Calculated properties

## titanium disilicide [Fddd, #70], bound F–vacancy pair, with the vacancy on the Si site,, F coordinated by 2 Ti and 1 Si
r2SCAN results
remark: not checked against measurements
interstitial F–vacancy binding energy without zero-point correction (positive = attractive): 3.02 eV
E$_{bind}$(F_i–vacancy) incl. ZPE (attraction positive): 3.03 eV

## zirconium nitride [Fm$\bar{3}$m, #225], bound F–vacancy pair, with the vacancy on the N site,, F at a site neighboring 6 Zr
r2SCAN results
remark: not checked against measurements
interstitial F–vacancy binding energy without zero-point correction (positive = attractive): 2.89 eV
E$_{bind}$(F_i–vacancy) incl. ZPE (attraction positive): 2.95 eV

## Mo3Al [Pm-3n], F trapped at a vacancy of Mo, F next to 1 Al and 2 Mo
PBEsol on rescaled r2SCAN geometries results
remark: not checked against measurements
interstitial F–vacancy binding energy without zero-point correction (positive = attractive): 3.20 eV
energy released when the vacancy captures an interstitial F atom (positive if exothermic, with r²SCAN zero-point correction): 3.24 eV